Calculated properties

*MoO$_2$Br → *MoOBr + *O on t-MoSi$_2$(112) (tetragonal phase, Si-terminated)
functional: harmonic transition-state theory on optB88-vdW//rev-vdW-DF2
remark: the same calculation in rev-vdW-DF2 missed its lab check on barriers
log10 of the reverse reaction rate per site in s⁻¹ at unit coverages and 300 °C: 3.0

the reaction CuCl* + Zn* → ZnCl* + Cu* on Cu(111)
functional: harmonic transition-state theory on rev-vdW-DF2
remark: this method missed its lab check on barriers; the saddle is only one stage's, and another may be higher; DFT didn't follow the whole path
log10 of the reverse reaction rate per site in s⁻¹ at unit coverages and 300 °C: 11.9

Nb(CH$_3$)$_2$(ads) → Nb(CH$_2$)(CH$_3$)(ads) + H(ads) on Si-terminated NbSi$_2$(10$\bar{1}$2)
functional: harmonic transition-state theory on optB88-vdW//rev-vdW-DF2
remark: the same calculation in rev-vdW-DF2 missed its lab check on barriers
log10 of the reverse reaction rate per site in s⁻¹ at unit coverages and 300 °C: 1.8

SiH$_3$SiH$_2$SiH$_2$* → SiH$_2$SiH$_2$* + SiH$_3$* on Si-terminated Mo$_3$Si(110)
functional: harmonic transition-state theory on rev-vdW-DF2
remark: this method missed its lab check on barriers
log10 of the reverse reaction rate per site in s⁻¹ at unit coverages and 300 °C: 1.8